Simulation summary

| crystal | space group | case | theory | result |
|---|---|---|---|---|
| cubic Laves phase HfV2 | - | - | DFT (r2SCAN) | density of states within about 0.2 eV of the Fermi energy 2.365 states/eV per atom |
| CrVS4 | P2/m | +2% biaxial strain in the (001) plane, other dimensions held | PBE+D3(BJ) | density of states within about 0.2 eV of the Fermi energy 0.616 states/eV per atom; spin polarization ratio near the Fermi energy -6.53 %; largest local magnetic moment (spin contribution) 2.102 Bohr magnetons; total energy per atom referenced to zero strain 6.377 meV per atom; average of the two in-plane principal stresses (tension taken as positive) 3.086 GPa |
| Ni3Al2Sb2 | Cm | under +3.6% shear between [001] and [010] | DFT (PBE) | density of states within about 0.2 eV of the Fermi energy 0.418 states/eV per atom; total energy per atom referenced to zero strain 4.348 meV per atom; shear component of the stress tensor 2.348 GPa |
| CePtIn | P-62m | ε_biax = +0.5% in the (0001) plane | RPBE+SOC | density of states within about 0.2 eV of the Fermi energy 1.663 states/eV per atom |